DFT results

formula	symmetry	method	remark	result
Ti3NbO8	C2/m, monoclinic	PBE	doubtful: the average over energy may be far from the value at the Fermi level itself, and can even change the other way	N(E) within ~0.4 eV of E_F 0.356 states/eV per atom
HoOs2Sn2	I4/mmm	MACE-MPA-0 (machine-learned potential)	-	atomic volume 21.6 Å³/atom